First-principles data

1. CP2Rb2 (space group C2/m, monoclinic): optB86b-vdW calculated band gap 1.6 eV
2. Li2TeIBr5 (space group Cm), +2% uniaxial strain along [100], other dimensions held: PET-OMat-S+D3(BJ) (machine-learned potential) (remark: without LO-TO splitting) top optical phonon 271 cm-1